Simulation summary

According to rigid-ion Morse (force field), Sr₂SiO₄ in Fddd has a G_Hill of 26.70 GPa, a Young's modulus (Voigt–Reuss–Hill average) of 71.12 GPa, a polycrystalline Poisson's ratio ν (Hill average) of 0.332, a longitudinal sound velocity vl (polycrystalline) of 5.113 km/s, a transverse elastic wave velocity in the polycrystal of 2.565 km/s and a Debye temperature from elastic constants of 342.6 K.
According to PET-MAD-S 1.6 (machine-learned potential), Ag₃Pd₂Sn in C2 has a G_Hill of 28.23 GPa, a Young's modulus (Voigt–Reuss–Hill average) of 77.88 GPa, a maximum phonon frequency at Γ (simulation cell) of 181.4 cm⁻¹, a ΔE_mix vs. R32 Pd₅Sn and R32 Ag₅Sn of 2.165 meV per atom, a polycrystalline Poisson's ratio ν (Hill average) of 0.379 and a longitudinal sound velocity vl (polycrystalline) of 3.711 km/s.
At the PET-OMat-S (machine-learned potential) level, ScVFe₂ in P4/mmm shows a G_Hill of 73.55 GPa, a Young's modulus (Voigt–Reuss–Hill average) of 190.4 GPa, a single-crystal elastic constant C11 of 303.6 GPa, a single-crystal elastic constant C12 of 71.79 GPa, a single-crystal elastic constant C13 of 94.94 GPa and a single-crystal elastic constant C33 of 257.0 GPa.
According to HSE06, Ca₃Y₃P₃Te₂S in Cm has a G_Hill of 41.53 GPa, a Young's modulus (Voigt–Reuss–Hill average) of 101.3 GPa, a ΔE_mix vs. R3m CaYPTe and R3m CaYPS of 23.42 meV per atom, a polycrystalline Poisson's ratio ν (Hill average) of 0.220, a longitudinal sound velocity vl (polycrystalline) of 5.322 km/s and a transverse elastic wave velocity in the polycrystal of 3.190 km/s.
According to PET-OMAD-S (machine-learned potential), Pt₈Zn₃ in C2/m has a G_Hill of 54.76 GPa, a Young's modulus (Voigt–Reuss–Hill average) of 151.5 GPa, a maximum phonon frequency at Γ (simulation cell) of 184.8 cm⁻¹, a polycrystalline Poisson's ratio ν (Hill average) of 0.384, a longitudinal sound velocity vl (polycrystalline) of 3.990 km/s and a transverse elastic wave velocity in the polycrystal of 1.734 km/s.
According to PET-OMat-S (machine-learned potential), La₃NbBi₅ in P6₃/mcm has a G_Hill of 25.44 GPa, a Young's modulus (Voigt–Reuss–Hill average) of 65.82 GPa, a single-crystal elastic constant C11 of 89.13 GPa, a single-crystal elastic constant C12 of 44.00 GPa, a single-crystal elastic constant C13 of 31.28 GPa and a single-crystal elastic constant C33 of 88.04 GPa.
At the PET-OMat-S (machine-learned potential) level, Co₂NiAgAl₄ in Cmmm shows a G_Hill of 65.67 GPa, a Young's modulus (Voigt–Reuss–Hill average) of 171.1 GPa, a polycrystalline Poisson's ratio ν (Hill average) of 0.302, a longitudinal sound velocity vl (polycrystalline) of 6.064 km/s, a transverse elastic wave velocity in the polycrystal of 3.227 km/s and a Debye temperature from elastic constants of 457.6 K.
At the PET-OMat-S+D3(BJ) (machine-learned potential) level, Cd2Zn2Se3Te in Pm shows a G_Hill of 17.66 GPa, a Young's modulus (Voigt–Reuss–Hill average) of 47.54 GPa and a polycrystalline Poisson's ratio ν (Hill average) of 0.346.
According to SevenNet-0 (machine-learned potential), BaAg₂BSe₄ in I4̄2m has a G_Hill of 11.02 GPa, a Young's modulus (Voigt–Reuss–Hill average) of 30.24 GPa, a single-crystal elastic constant C11 of 58.73 GPa, a single-crystal elastic constant C12 of 44.95 GPa, a single-crystal elastic constant C13 of 30.32 GPa and a single-crystal elastic constant C33 of 42.17 GPa.
According to rev-vdW-DF2, Se3S5 in P1 has a G_Hill of 8.91 GPa, a Young's modulus (Voigt–Reuss–Hill average) of 22.21 GPa, a maximum phonon frequency at Γ (simulation cell) of 505.7 cm⁻¹, an alloy formation energy referenced to the C2/c phases of selenium and sulfur of 25.07 meV per atom and a polycrystalline Poisson's ratio ν (Hill average) of 0.247.
At the PBEsol level, Ba₅Cr₅O₁₄ in P3̄m1 (remark: not the ground state) shows a G_Hill of 48.49 GPa, a Young's modulus (Voigt–Reuss–Hill average) of 127.0 GPa, a single-crystal elastic constant C11 of 175.0 GPa and a single-crystal elastic constant C12 of 77.74 GPa.
According to PET-OMat-S (machine-learned potential), ordered HgS₀.₇₅Se₀.₂₅ in Pmn2₁ has a G_Hill of 15.33 GPa, a Young's modulus (Voigt–Reuss–Hill average) of 41.45 GPa, a polycrystalline Poisson's ratio ν (Hill average) of 0.352, a longitudinal sound velocity vl (polycrystalline) of 3.037 km/s, a transverse elastic wave velocity in the polycrystal of 1.453 km/s and a Debye temperature from elastic constants of 160.3 K.
When CdS (hexagonal, P63mc) is measured, the shear modulus is 15 GPa (polycrystal, 293 K), the Young's modulus is 42 GPa (polycrystal, 293 K) and the Poisson's ratio is 0.38 (polycrystal, 293 K). At the r2SCAN level, rock-salt CdS in Fm-3m shows a G_Hill of 38.72 GPa, a Young's modulus (Voigt–Reuss–Hill average) of 100.4 GPa, a single-crystal elastic constant C11 of 137.0 GPa, a single-crystal elastic constant C12 of 55.23 GPa, a single-crystal elastic constant C44 of 37.33 GPa and a polycrystalline Poisson's ratio ν (Hill average) of 0.297.
At the r2SCAN level, ordered CsCaP₀.₅Sb₀.₅ in P4mm shows a G_Hill of 10.72 GPa, a Young's modulus (Voigt–Reuss–Hill average) of 27.28 GPa, a single-crystal elastic constant C11 of 43.64 GPa, a single-crystal elastic constant C12 of 6.53 GPa, a single-crystal elastic constant C13 of 12.53 GPa and a single-crystal elastic constant C33 of 30.15 GPa.
At the PET-OMAD-S (machine-learned potential) level, ordered Na₂Cd₀.₅Hg₀.₅SnSe₄ in P4̄2m shows a G_Hill of 10.97 GPa, a Young's modulus (Voigt–Reuss–Hill average) of 29.05 GPa, a maximum phonon frequency at Γ (simulation cell) of 242.3 cm⁻¹, a ΔE_mix vs. I4̄2m Na₂HgSnSe₄ and I4̄2m Na₂CdSnSe₄ of 0.105 meV per atom, a polycrystalline Poisson's ratio ν (Hill average) of 0.325 and a longitudinal sound velocity vl (polycrystalline) of 2.798 km/s.
At the PET-OMAD-S+D3(BJ) (machine-learned potential) level, MgLiCuSiSTe₃ in P1 shows a G_Hill of 15.88 GPa, a Young's modulus (Voigt–Reuss–Hill average) of 42.89 GPa, a maximum phonon frequency at Γ (simulation cell) of 464.9 cm⁻¹, a ΔE_mix vs. Cm MgCu₂SiSTe₃ and Cm MgLi₂SiSTe₃ of 2.459 meV per atom, a polycrystalline Poisson's ratio ν (Hill average) of 0.351 and a longitudinal sound velocity vl (polycrystalline) of 3.893 km/s.